First-principles data

PBE+D3(BJ) run on ordered AgBr0.5I0.5 (No. 12) finished: calculated E_g = 0.78 eV
B3LYP run on tetragonal TlTcO4 finished: calculated direct band gap = 3.474 eV
PBE+D3 run on InGaO3 (Cm), +1.5% uniaxial strain along [010] finished: electron effective mass = 0.16 m0
PBEsol run on PtPd2NiSi4 (No. 6), -2% (010) biaxial strain finished: a = 5.331 angstrom, lattice parameter b = 3.559 angstrom, unit-cell parameter c = 5.817 angstrom, calculated density = 8.710 g/cc, mean nearest-neighbour (NN) spacing = 2.364 angstrom, shortest Ni–neighbor distance in the first coordination shell = 2.336 angstrom
PET-OMAD-S (machine-learned potential) run on SnSi4C5 (I-4m2) finished: elastic constant C44 = 176.7 GPa, polycrystalline Poisson's ratio ν (Hill average) = 0.199, H_V (empirical estimate) = 22.27 GPa, longitudinal sound velocity v_l (polycrystalline) = 9.590 km/s, polycrystalline transverse sound velocity = 5.879 km/s, elastic Debye temperature θ_D = 860.3 K
r2SCAN+rVV10 run on Zn3P2 (No. 206), pressurized to 20 GPa finished: calculated E_g = 0.34 eV [measured: Zn3P2 (tetragonal, P42/nmc) at ambient pressure: band gap 1.5 eV (direct)]
optB88-vdW run on Ta2Re2SeTe7 (No. 156), pressurized to 3 GPa finished: average DOS within approximately ±0.4 eV of the Fermi level = 0.704 states/eV per atom
revPBE run on LiAsCr4O8 (No. 119), +1% (001) biaxial strain finished: calculated direct band gap = 1.002 eV
HSEsol run on Tl4TiSnF12 (P-3m1) finished: calculated E_g = 4.84 eV
rev-vdW-DF2 run on HfSiCSn (No. 25), cell parameters taken from PbSiCSn finished: average DOS within approximately ±0.2 eV of the Fermi level = 0.731 states/eV per atom, average v_F = 3.308 10⁵ m/s
PBE run on Fe2CoCu (No. 10) finished: calculated density = 8.386 g/cc, mean nearest-neighbour (NN) spacing = 2.524 angstrom, a = 4.419 angstrom, lattice parameter b = 2.524 angstrom, unit-cell parameter c = 4.425 angstrom, angle β between the conventional lattice vectors a and c = 110.0 deg
PBEsol run on ZrSi (No. 63) finished: average DOS within approximately ±0.4 eV of the Fermi level = 0.449 states/eV per atom
revTPSS run on AlTaO4 (No. 60) finished: calculated direct band gap = 3.496 eV
PBEsol run on Au2BiSbSe4 (No. 9) finished: calculated E_g = 0.75 eV
PBEsol run on Li4CuF5 (No. 139) finished: mean atomic volume = 9.2 Å^3/atom
PBE run on ordered Cd0.5Zn0.5S (No. 156), +4.5% (0001) biaxial strain finished: lowest zone-center optical phonon frequency (negative if imaginary) = 39.60 cm-1
HSE06@PBE run on InGaAlAs3 (No. 44), uniaxial strain ∥ [010]: -1.5%, transverse dimensions constant finished: calculated E_g = 0.99 eV
PBEsol run on ordered In0.2Ga0.8As (No. 82) finished: elastic Debye temperature θ_D = 309.8 K
r2SCAN run on ordered Zr0.75Ti0.25O2 (No. 25) finished: a = 3.549 angstrom, lattice parameter b = 7.101 angstrom, unit-cell parameter c = 5.243 angstrom, calculated density = 5.650 g/cc, mean nearest-neighbour (NN) spacing = 1.995 angstrom
PET-OMAD-S+D3(BJ) (machine-learned potential) run on ordered Zr0.75Hf0.25O2 (No. 123), pressurized to 3 GPa finished: mean atomic volume = 10.5 Å^3/atom
r2SCAN run on NiCo2Si (No. 225) (remark: doubtful) finished: formation energy from the elements = -0.25 eV per atom
r2SCAN run on NaBa3N (No. 194), [0001], [1-100] shear strain component = +1.5% (remark: doubtful: the cell may not be fully relaxed) finished: shortest Na–neighbor distance in the first coordination shell = 4.269 angstrom, first-shell Na bond distance (max.) = 4.515 angstrom
PBE run on SrHfO3 (No. 127) finished: mean atomic volume = 13.9 Å^3/atom
PBEsol run on PtNiAl2 (Pmn21), -2% biaxial strain in the (100) plane finished: first-shell Pt bond distance (max.) = 2.712 angstrom, strain perpendicular to the (100) plane = 1.685 %